Computed values

Task: estimate the HSEsol result for trigonal Al3Ni2Ru (space group No. 164).
Answer: average DOS within approximately ±0.2 eV of the Fermi level 0.344 states/eV per atom, elastic modulus C11 313.9 GPa, elastic modulus C12 166.5 GPa, elastic modulus C13 110.4 GPa, elastic modulus C33 376.5 GPa and elastic modulus C44 -26.53 GPa

Task: estimate the PET-OMAD-S (machine-learned potential) result for tetragonal ScCd2LiTe4 (space group No. 121).
Answer: lowest zone-center optical phonon frequency (negative if imaginary) 34.63 cm-1

Task: estimate the SCAN result for In4Al2N3Sb3 (space group P3m1) (at 0.5 GPa).
Answer: average DOS within approximately ±0.4 eV of the Fermi level 0.339 states/eV per atom

Q: What does MVS give for tetragonal Pd4LiSr2Sb3 (space group No. 115)?
A: The calculated bandgap is 0.00 eV.